{"formula": "OH- and H-capped Si₀.₅Ge₀.₅(100) (OH on the Si, H on the Ge of each dimer, on alternate sides of the row)", "case": "reaction O-H* + TiCl4 → O-TiCl3* + HCl (first ligand exchange), 1.22 nm² surface cell", "xc": "rev-vdW-DF2//r²SCAN+rVV10", "remark": "not checked against measurements; one random arrangement of the alloy", "adsorption energy before reaction (negative if bound) [eV]": -0.73, "E_rxn (separated products vs. separated reactants) [eV]": -0.42, "reaction energy for the lowest-energy site found, between separated reactants and separated products [eV]": -0.48, "reaction energy ΔE, separated reactants → adsorbed products (before desorption) [eV]": -0.59, "E_des (product) [eV]": 0.16}
{"formula": "α-quartz SiO2(10-10) with 7.6 vicinal silanols per nm²", "case": "etch step (*O)SiF3 + H2O(g) → *OH + SiF3(OH)(g) (H2O breaking the last Si-O back bond; once the site has reacted with 2 HF), 1.31 nm² cell", "xc": "RPBE//r²SCAN+rVV10", "remark": "not checked against measurements", "reactant adsorption energy (negative if bound) [eV]": -0.32, "energy of reaction for infinitely separated reactants and products [eV]": -0.42, "net energy change from separated reactants to separated products at the best site located [eV]": -0.49, "energy of the adsorbed products relative to the separated reactants [eV]": -0.55, "energy required to desorb the volatile reaction product [eV]": 0.13}
{"formula": "sixfold-coordinated site on GaF₃(011̄2)", "case": "ligand transfer F* + TiCl4 → Cl* + TiFCl3, which hands Cl to a top Ga atom (originally bonded to 6 F), 2.01 nm² surface cell", "xc": "RPBE//r²SCAN+rVV10", "remark": "not checked against measurements", "adsorption energy before reaction (negative if bound) [eV]": 0.22, "reaction energy at infinite separation of both reactants and products [eV]": -0.08, "reaction energy before product desorption, relative to the separated reactants [eV]": 0.32, "reaction energy of the product desorption step [eV]": -0.39, "reaction energy from the separated reactants to the separated products, in the surface's lowest form found [eV]": -0.37}
{"formula": "otherwise hydrogen-covered GaN(0001) surface", "case": "reaction SiH2Cl2(g) + NH2* → NH(SiH2Cl)* + HCl(g) (exchange with a surface group; the molecule's Si atom gives one of its own H atoms to the leaving group, and takes the surface's) at a surface Ga atom, 3/4 ML H, with an H-terminated Ga neighbour, 1.05 nm² supercell", "xc": "RPBE//r²SCAN+rVV10", "remark": "not checked against measurements; the surface rearranged as it relaxed", "adsorption energy before reaction (negative if bound) [eV]": 0.18}
{"formula": "hydroxylated α-Al₂O₃ (0001) with a bridging OH density of 15.3 nm⁻²", "case": "reaction O-H* + Sn(OMe)4 → O-Sn(OMe)3* + MeOH (first ligand exchange), 1.37 nm² supercell", "xc": "RPBE//r²SCAN+rVV10", "remark": "not checked against measurements", "reactant adsorption energy (negative if bound) [eV]": -0.02, "energy of reaction ΔEr (reactants and products both separated) [eV]": 0.07, "net energy change from isolated reactants to isolated products at the most favorable site examined [eV]": -0.32, "ΔE (separated reactants → adsorbed products, before desorption) [eV]": 0.09, "energy cost of releasing the product molecule from the surface into the gas phase [eV]": -0.02}
{"formula": "β-Si₃N₄(0001) surface with 6.0 Si-H and 6.0 NH groups per nm²", "case": "etch step (*N)2(*NH)SiH + HF(g) → (*N)2SiHF···*NH2 (HF adding across the Si-N back bond (to *NH)), 1.50 nm² surface cell", "xc": "HSE06-D3(BJ)//r²SCAN+rVV10", "remark": "not checked against measurements", "reactant adsorption energy (negative if bound) [eV]": -0.46, "ΔE (separated reactants → product) [eV]": 0.08}
{"formula": "bare anatase TiO₂(101)", "case": "reaction AlCl3 → AlCl2* + Cl* (dissociative adsorption), 1.16 nm² supercell", "xc": "RPBE//r²SCAN+rVV10", "remark": "not checked against measurements", "reactant adsorption energy (negative if bound) [eV]": -1.26, "product energy relative to the isolated reactants [eV]": -0.83, "reaction energy from the separated reactants to the product, at the best site found [eV]": -1.08}
{"formula": "Si(100)-(2×1) with H-Si-Si-H surface dimers", "case": "reaction Si-H* + Fe(iPr-amd)2 → Si-Fe(iPr-amd)* + HiPr-amd (ligand exchange on a hydrogen-ended surface; iPr-amd = N,N'-diisopropylacetamidinato), 1.18 nm² surface cell", "xc": "HSE06-D3(BJ)//r²SCAN+rVV10", "remark": "not checked against measurements", "adsorption energy before reaction (negative if bound) [eV]": -1.11, "E_rxn (separated products vs. separated reactants) [eV]": 0.29, "reaction energy for the lowest-energy site found, between separated reactants and separated products [eV]": 0.06, "reaction energy ΔE, separated reactants → adsorbed products (before desorption) [eV]": -1.30, "E_des (product) [eV]": 1.59}